First-principles data

| crystal | system | method | remark | result |
|---|---|---|---|---|
| amorphous Al2O3 with 7.2 OH per nm² | reaction O-H* + MoO2Cl2 → O-MoO2Cl* + HCl at a full inhibitor layer of acetic acid (bound by AcOH + OH* → C2H3O2* + H2O; 5.4 per nm²), less one molecule per cell,, 1.11 nm² cell | HSE06-D3(BJ)//r²SCAN+rVV10 | not checked against measurements; one patch of a glass that a learned potential made; the reference layer relaxed to a lower form; the slab has a lower form | energy of the transition state with respect to the separated reactants 0.12 eV; reaction barrier from the adsorbed state 1.35 eV; reaction energy to the adsorbed products, relative to the separated reactants -0.42 eV; reaction energy between isolated reactants and isolated products -0.03 eV |
| bare Mo(110) surface | reaction C5H7O2* + H2O → Hacac + OH* at a full inhibitor layer of acetylacetone (enol) (bound by Hacac → C5H7O2* + ½ H2; 3.3 per nm²), simulation cell cross-section 1.54 nm² | rev-vdW-DF2//r²SCAN+rVV10 | r2SCAN+rVV10 missed its lab check on layers' densities and losses; a higher saddle may lie on the way; the reference surface relaxed to a lower form | energy of the transition state with respect to the separated reactants 0.50 eV |
| bare W(110) surface | reaction Hf(NMe2)4 → C8H23HfN4* + H* (by C-H scission; Hf(NMe2)4 = tetrakis(dimethylamido)hafnium) at a full inhibitor layer of aniline (bound by aniline → C6H6N* + ½ H2; 2.0 per nm²), less one molecule per cell,, simulation cell cross-section 1.48 nm² | r²SCAN+rVV10 | not checked against measurements; an unconfirmed saddle | energy of the transition state with respect to the separated reactants -2.09 eV; reaction barrier from the adsorbed state 0.41 eV; transition-state energy difference between the inhibited and uninhibited surfaces (inhibited − uninhibited, each at its best site) 1.53 eV |
| amorphous sp²-bonded BN | reaction B-N + HF → B-F + H-N of one molecule with one B-N bond, lowest found in a search over such bonds | rev-vdW-DF2 on r²SCAN+rVV10 geometries | barely checked against measurements; the glass is a bond-switching model; probably about 0.2 eV too low, to judge by coupled cluster on molecules; the molecule may have easier ways to react | saddle-point energy (isolated molecule + pristine glass taken as zero) -0.53 eV |
| bare Pt(111) | reaction [C2H4O]H* + MoO2Cl2 → [C2H4O]MoO2Cl* + HCl at a full inhibitor layer of ethanol (bound by EtOH → C2H5O* + ½ H2; 4.2 per nm²), less one molecule per cell,, 1.67 nm² cell | rev-vdW-DF2//r²SCAN+rVV10 | not checked against measurements; a higher saddle may lie on the way; a lower path may exist; an unconfirmed saddle | energy of the transition state with respect to the separated reactants 0.24 eV; reaction barrier from the adsorbed state 1.00 eV |
| disordered RuO2 on Ru(0001) with an OH density of 3.8 nm⁻² (ruthenium native-oxide model) | reaction MoOCl4 → MoCl4* + O*, simulation cell cross-section 1.57 nm² | optB88-vdW//r²SCAN+rVV10 | r2SCAN+rVV10 missed its lab check on barriers; its electronic state is in doubt; one patch of a glass that a learned potential made; the reference surface relaxed to a lower form; the surface rearranged as it relaxed | energy of the transition state with respect to the separated reactants -1.26 eV |
| bare Ru(0001) | reaction [C4H9S]* + Ru(cymene)(chd) → [C4H9S]Ru(cymene)* + chd (Ru(cymene)(chd) = (1,3-cyclohexadiene)(p-cymene)ruthenium) at a full inhibitor layer of butanethiol (bound by BuSH → C4H9S* + ½ H2; 5.7 per nm²), less one molecule per cell,, 1.57 nm² cell | rev-vdW-DF2//r²SCAN+rVV10 | not checked against measurements; from a constrained structure, not a true saddle; its electronic state is in doubt | energy of the transition state with respect to the separated reactants 4.58 eV; reaction barrier from the adsorbed state 5.30 eV |
| bare Cu(111) | reaction HfCp(NMe2)3 → Hf(C5H5)(NMe2)2* + NMe2* (HfCp(NMe2)3 = (cyclopentadienyl)tris(dimethylamido)hafnium) at a full inhibitor layer of butyl(dimethylamino)dimethylsilane (bound by SiMe2(nBu)(NMe2) → SiC8H20N* + ½ H2; 1.3 per nm²), less one molecule per cell,, 1.48 nm² cell | optB88-vdW//r²SCAN+rVV10 | not checked against measurements; the inhibitors move aside, over an unknown barrier | energy of the transition state with respect to the separated reactants -0.22 eV; reaction barrier from the adsorbed state 1.19 eV; transition-state energy difference between the inhibited and uninhibited surfaces (inhibited − uninhibited, each at its best site) 0.18 eV; reaction energy to the adsorbed products, relative to the separated reactants -1.09 eV |
| amorphous MgSiO3 | reaction Mg-O + H2O → Mg-OH + H-O of one molecule with one Mg-O bond, lowest found in a search over such bonds | rev-vdW-DF2 on r²SCAN+rVV10 geometries | barely checked against measurements; a learned potential made the glass; probably about 0.2 eV too low, to judge by coupled cluster on molecules; the search is unsure in glasses with a metal; the molecule may have easier ways to react; the attacked bond doesn't fully break | saddle-point energy (isolated molecule + pristine glass taken as zero) -0.82 eV |
| amorphous SiO2 with 4.1×10¹⁴ OH/cm² | reaction O-H* + AlMe2(OiPr) → O-AlMe2* + iPrOH (AlMe2(OiPr) = isopropoxodimethylaluminium) at a full inhibitor layer of (dimethylamino)trimethylsilane (bound by SiMe3(NMe2) + H* → SiC3H9* + C2H7N; 2.8 per nm²), less one molecule per cell,, simulation cell cross-section 1.45 nm² | optB88-vdW//r²SCAN+rVV10 | not checked against measurements; from a constrained structure, not a true saddle; one patch of a glass that a learned potential made; the slab has a lower form; the true top may be higher | energy of the transition state with respect to the separated reactants -0.84 eV; reaction barrier from the adsorbed state 0.34 eV |
| Co native oxide surface model: wurtzite CoO(0001), 5.7 OH/nm², all bridging | reaction Ru(EtCp)2 → C14H17Ru* + H* (by C-H scission, and then H2O leaves to the gas; Ru(EtCp)2 = bis(ethylcyclopentadienyl)ruthenium) at a full inhibitor layer of acetylacetone (enol) (bound by Hacac + OH* → C5H7O2* + H2O; 2.8 per nm²), less one molecule per cell,, simulation cell cross-section 1.40 nm² | HSE06-D3(BJ)//r²SCAN+rVV10 | not checked against measurements; an unconfirmed saddle | energy of the transition state with respect to the separated reactants 0.44 eV; reaction barrier from the adsorbed state 1.32 eV; transition-state energy difference between the inhibited and uninhibited surfaces (inhibited − uninhibited, each at its best site) 0.30 eV |
| amorphous Si36N22C28H54 (SiCN:H, [H] = 39 at.%) | reaction Si-C + H2S → Si-SH + H-C of one molecule with one Si-C bond, minimum over the sampled bonds of this type | PBE0-D3(BJ) on r²SCAN+rVV10 geometries | barely checked against measurements; the glass is a bond-switching model; probably about 0.2 eV too low, to judge by coupled cluster on molecules; a higher saddle may lie on the way | saddle-point energy (isolated molecule + pristine glass taken as zero) 0.60 eV |
| hydroxylated monoclinic ZrO2(-111), with 4.5 bridging OH per nm², carrying the product of O-H* + Ru(tmm)(CO)3 → O-Ru(CO)3(tmm·H)* | reaction Ru(CO)3(tmm·H)* + H2 → RuH(CO)3(tmm·H)* + H* (with that H on an atom that held the fragment), 1.33 nm² cell | HSE06-D3(BJ)//r²SCAN+rVV10 | not checked against measurements; the reference surface relaxed to a lower form; the surface rearranged as it relaxed | energy of the transition state with respect to the separated reactants 1.06 eV; reaction energy to the adsorbed products, relative to the separated reactants -0.62 eV |
| adsorbate-free Si(001)-2×1 with one Ga atom on the nearest crystallographically similar top site not bonded to the site | reaction PH3(g) → PH2* + H* (dissociative adsorption) at the two atoms of one dimer (bare Si and bare Si), periodic surface cell, 2.36 nm² | rev-vdW-DF2//r²SCAN+rVV10 | r2SCAN+rVV10 missed its lab check on barriers | E_TS − E(separated reactants) -0.37 eV; reverse barrier height E_b,rev 1.76 eV |
| Si(100)-2×1:H, with a single H on every dimer atom | reaction [C4H9O3P]H* + Hf(NMe2)4 → [C4H9O3P]Hf(NMe2)3* + HNMe2 (Hf(NMe2)4 = tetrakis(dimethylamido)hafnium) at a full inhibitor layer of butylphosphonic acid (bound by BuPO3H2 + H* → PC4H10O3* + H2; 5.1 per nm²), less one molecule per cell,, simulation cell cross-section 1.18 nm² | HSE06-D3(BJ)//r²SCAN+rVV10 | not checked against measurements | energy of the transition state with respect to the separated reactants 0.82 eV; reaction barrier from the adsorbed state 1.51 eV; reaction energy to the adsorbed products, relative to the separated reactants 0.01 eV; reaction energy between isolated reactants and isolated products -0.54 eV |
| fluorosilicate glass (SiOF) with 7 atomic percent fluorine (model composition Si36F8O68) | reaction Si-F + NH3 → Si-NH2 + HF of one molecule with one Si-F bond, single site chosen for low product energy, bond length: 1.58 Å, attacked Si coordination: 1 F + 3 O, leaving F coordination: 1 Si | r²SCAN+rVV10 | barely checked against measurements; the glass is a bond-switching model; probably about 0.2 eV too low, to judge by coupled cluster on molecules | saddle-point energy (isolated molecule + pristine glass taken as zero) 0.60 eV; ΔE‡ relative to the molecule's lowest minimum beside the bond 0.96 eV |
| amorphous SiOCN with 11% H (modelled as Si40O40N18C10H14) | reaction Si-N + HF → Si-F + H-N of one molecule with one Si-N bond, at one 1.72 Å bond picked as typical, with the attacked Si bonded to 2 O and 2 N, and the leaving N to 3 Si at angles of 122° and 127° to the bond | PBE0-D3(BJ) on r²SCAN+rVV10 geometries | barely checked against measurements; the glass is a bond-switching model; probably about 0.2 eV too low, to judge by coupled cluster on molecules; the attacked bond doesn't fully break | saddle-point energy (isolated molecule + pristine glass taken as zero) 1.11 eV; ΔE‡ relative to the molecule's lowest minimum beside the bond 1.41 eV |
| clean Si(001)-2×1 | reaction AsH3(g) → AsH2* + H* (dissociative adsorption) at the two atoms of one dimer (bare Ge and bare Ge), 2.36 nm² cell | RPBE//r²SCAN+rVV10 | r2SCAN+rVV10 missed its lab check on barriers | E_TS − E(separated reactants) 0.45 eV; reverse barrier height E_b,rev 1.55 eV |
| amorphous Si3N4, surface groups: 4.3 NH2/nm² + 4.3 NH/nm² | reaction N-H* + Ru(EtCp)(NC4H4) → N-Ru(EtCp)* + pyrrole (Ru(EtCp)(NC4H4) = (ethylcyclopentadienyl)(pyrrolyl)ruthenium) at a full inhibitor layer of acetic acid (bound by AcOH + NH2* → C2H3O2* + NH3; 4.3 per nm²), simulation cell cross-section 1.16 nm² | optB88-vdW//r²SCAN+rVV10 | not checked against measurements; its edge-sharing tetrahedra may be unusually reactive; one patch of a glass that a learned potential made; the slab has a lower form | energy of the transition state with respect to the separated reactants 1.15 eV; reaction barrier from the adsorbed state 2.20 eV; transition-state energy difference between the inhibited and uninhibited surfaces (inhibited − uninhibited, each at its best site) 1.10 eV; reaction energy to the adsorbed products, relative to the separated reactants 0.43 eV; reaction energy between isolated reactants and isolated products 1.59 eV |
| amorphous MoO3 with 4.1 × 10¹⁴ OH/cm² (model of Mo native oxide) | reaction Hf(NMe2)4 → Hf(NMe2)3* + NMe2* (Hf(NMe2)4 = tetrakis(dimethylamido)hafnium) at a full inhibitor layer of acetic acid (bound by AcOH + OH* → C2H3O2* + H2O; 4.1 per nm²), less one molecule per cell,, simulation cell cross-section 1.46 nm² | r²SCAN+rVV10 | not checked against measurements; a structure isn't fully relaxed; from a constrained structure, not a true saddle; one patch of a glass that a learned potential made; the reference layer relaxed to a lower form | energy of the transition state with respect to the separated reactants -1.31 eV; transition-state energy difference between the inhibited and uninhibited surfaces (inhibited − uninhibited, each at its best site) -0.05 eV |
| TiN(100) (clean surface) | reaction Mo(cht)(CO)3 → C10H7MoO3* + H* (by C-H scission, on the surface's metal atoms; Mo(cht)(CO)3 = tricarbonyl(cycloheptatriene)molybdenum) at a full inhibitor layer of butylphosphonic acid (bound by BuPO3H2 → PC4H10O3* + ½ H2; 5.6 per nm²), simulation cell cross-section 1.78 nm² | r²SCAN+rVV10 | not checked against measurements; a surface atom is drawn up, over an unknown barrier; from a constrained structure, not a true saddle; its electronic state is in doubt | energy of the transition state with respect to the separated reactants 9.35 eV; reaction barrier from the adsorbed state 9.79 eV; transition-state energy difference between the inhibited and uninhibited surfaces (inhibited − uninhibited, each at its best site) 10.07 eV |
| bare WC(0001), ending in W | reaction SiMe3(NMe2) → SiC4H12N* + CH3* (SiMe3(NMe2) = (dimethylamino)trimethylsilane), simulation cell cross-section 0.88 nm² | rev-vdW-DF2//r²SCAN+rVV10 | r2SCAN+rVV10 missed its lab check on barriers | energy of the transition state with respect to the separated reactants -0.56 eV |
| amorphous Ta2O5 with 4.7×10¹⁴ OH/cm² | reaction O-[C4H12NSi]* + Ru(EtCp)2 → O-Ru(EtCp)* + [C4H12NSi]EtCp (Ru(EtCp)2 = bis(ethylcyclopentadienyl)ruthenium) at a full inhibitor layer of bis(dimethylamino)dimethylsilane (bound by SiMe2(NMe2)2 + H* → SiC4H12N* + C2H7N; 3.1 per nm²), simulation cell cross-section 1.27 nm² | HSE06-D3(BJ)//r²SCAN+rVV10 | not checked against measurements; from a constrained structure, not a true saddle; one patch of a glass that a learned potential made; the slab has a lower form | energy of the transition state with respect to the separated reactants 5.50 eV; reaction barrier from the adsorbed state 6.16 eV |
| amorphous TiO2 with 4.1×10¹⁴ OH/cm² | reaction O-H* + Hf(NMe2)4 → O-Hf(NMe2)3* + HNMe2 (Hf(NMe2)4 = tetrakis(dimethylamido)hafnium) at a full inhibitor layer of 3-hexyne (bound by hexyne + H* → C6H11*; 2.7 per nm²), simulation cell cross-section 1.46 nm² | HSE06-D3(BJ)//r²SCAN+rVV10 | not checked against measurements; an unconfirmed saddle; one patch of a glass that a learned potential made | energy of the transition state with respect to the separated reactants 0.37 eV; reaction barrier from the adsorbed state 1.05 eV; transition-state energy difference between the inhibited and uninhibited surfaces (inhibited − uninhibited, each at its best site) 2.69 eV |
| Si27C18O45H54 supercell representing low-k OSG (SiCOH) with 2 terminal methyls per 3 Si | reaction Si-CH3 + HCl → Si-Cl + CH4 of one molecule with one Si-CH3 bond, minimum over the sampled bonds of this type | r²SCAN on r²SCAN+rVV10 geometries | barely checked against measurements; the glass is a bond-switching model; probably about 0.2 eV too low, to judge by coupled cluster on molecules | saddle-point energy (isolated molecule + pristine glass taken as zero) 1.49 eV |
| amorphous WO3 surface bearing 4.1 OH groups per square nanometer, a model of the native oxide on W metal | reaction Ru(tmm)(CO)3 → Ru(tmm)(CO)2* + CO (Ru(tmm)(CO)3 = tricarbonyl(trimethylenemethane)ruthenium) at a full inhibitor layer of acetic acid (bound by AcOH + OH* → C2H3O2* + H2O; 3.4 per nm²), simulation cell cross-section 1.46 nm² | rev-vdW-DF2//r²SCAN+rVV10 | not checked against measurements; from a constrained structure, not a true saddle; one patch of a glass that a learned potential made | energy of the transition state with respect to the separated reactants 1.05 eV; reaction barrier from the adsorbed state 1.69 eV; transition-state energy difference between the inhibited and uninhibited surfaces (inhibited − uninhibited, each at its best site) -0.01 eV |
| AlN in non-crystalline form | reaction Al-N + H2 → Al-H + H-N of one molecule with one Al-N bond, minimum over the sampled bonds of this type | rev-vdW-DF2 on r²SCAN+rVV10 geometries | barely checked against measurements; a learned potential made the glass; probably about 0.2 eV too low, to judge by coupled cluster on molecules; the search is unsure in glasses with a metal; the molecule may have easier ways to react | saddle-point energy (isolated molecule + pristine glass taken as zero) 0.84 eV |
| a-SiC:H (42 at.% H, Si40C44H60) | reaction Si-CH3 + HCl → Si-Cl + CH4 of one molecule with one Si-CH3 bond, minimum over the sampled bonds of this type | r²SCAN+rVV10 | barely checked against measurements; the glass is a bond-switching model; probably about 0.2 eV too low, to judge by coupled cluster on molecules | saddle-point energy (isolated molecule + pristine glass taken as zero) 0.90 eV |
| hydrogen-free silicon oxycarbide glass with 9 atomic percent carbon (simulated as Si42C10O64) | reaction Si-O + H2 → Si-H + H-O of one molecule with one Si-O bond, minimum over the sampled bonds of this type | rev-vdW-DF2 on r²SCAN+rVV10 geometries | barely checked against measurements; the glass is a bond-switching model; probably about 0.2 eV too low, to judge by coupled cluster on molecules | saddle-point energy (isolated molecule + pristine glass taken as zero) 1.49 eV |
| bare TiSi2 (C54) (001) | reaction [C6H6N]* + Ru(tmm)(CO)3 → [C6H6N]Ru(tmm)(CO)2* + CO (Ru(tmm)(CO)3 = tricarbonyl(trimethylenemethane)ruthenium) at a full inhibitor layer of aniline (bound by aniline → C6H6N* + H*; 4.5 per nm²), less one molecule per cell,, simulation cell cross-section 1.57 nm² | rev-vdW-DF2//r²SCAN+rVV10 | not checked against measurements; from a constrained structure, not a true saddle; the slab has a lower form | energy of the transition state with respect to the separated reactants 2.72 eV; reaction barrier from the adsorbed state 3.28 eV |